compound & space group & system & method & result \\
\hline
ScGe2 & Cmcm & - & DFT (LDA) & net magnetization 0.00 μB per atom \\
Ti4Pd20AgAu11In4 & P2/m & (001) surface, slab: large & DFT-r2SCAN & DFT-r2SCAN adsorption energy of atomic oxygen 2.63 eV; E_ads of OOH (r2SCAN) 4.43 eV; E_ads(O) − E_ads(OOH) (r²SCAN) -1.80 eV \\